Computed values

According to optB88-vdW, the yttrium lutetium platinum antimonide YLu₃Pt₄Sb₄ (P4̄3m) (remark: doubtful: it includes the strain energy of another functional's geometry) has an energy of mixing from YPtSb and LuPtSb in the F-43m structure of 1.517 meV/atom.